| crystal | symmetry | case | theory | remark | result |
|---|---|---|---|---|---|
| tungsten disilicide (WSi2) | I4/mmm, No. 139 | free-standing 0.39 nm thick (001) film, 3 atomic layers, both faces Si-terminated and cut 1.29 Å above the next W layer, 300 K, current along [010] | PBEsol on rescaled r²SCAN geometries | not checked against measurements; a lower magnetic state may have been missed | width-normalized ballistic conductance 7.85 G₀/nm; ballistic electrical conductance divided by cross-section area 1.56 ×10¹⁵ S/m²; conductance per unit cross section relative to bulk in the ballistic limit 11.5; conductivity ratio σ/σ_bulk assuming equal, constant relaxation times 8.50 |
| InGaZnO4 (amorphous, low density, 5.24 g/cm³) | - | O atom (bonded to 1 In, 1 Ga and 2 Zn at 1.90 to 2.15 Å), defect-free, quenched sample 4 | HSE06 on r²SCAN geometries | such values missed their lab check; a learned potential made the glass | ¹⁷O quadrupole coupling C_Q (eQV_zz/h) -2.54 MHz |
| wurtzite AlN alloyed with Ca and Zr at 16.7% and 16.7% of the cation sites, respectively | - | stress-free, one quasi-random Al32Ca8Zr8N48 cell, lowest unconstrained path found for polarization reversal in 48 formula units | r²SCAN+rVV10 | not checked against measurements | ferroelectric switching energy barrier 32.7 meV per formula unit |
| EI fragmentation Mo(SiH3)F5 + e⁻ → [SiH3]⁺ + MoF5 + 2e⁻ (gas phase) | - | - | ωB97M-V//ωB97X-D3(BJ) | not checked against measurements | thermochemical onset at 0 K 8.95 eV |